Formula; Space group; Case; Functional; Result
Sc2TlInSe4; P2/m; -; HSE; calculated band gap 0.74 eV
CaZrN2; R-3m; neutral N monovacancy, 28-atom cell, from the pure elements; PET-OMAD-S (machine-learned potential); formation energy 3.65 eV
CaSnF6; Fm-3m; (001) surface plane, 8.4 Å film; LDA; electron affinity 4.64 eV
BaUSi2O8; Cmcm; Ga at the Si position, 1 in 4; r²SCAN; "net spin moment of the cell 1 μB; largest spin moment on one atom 0.181 μB"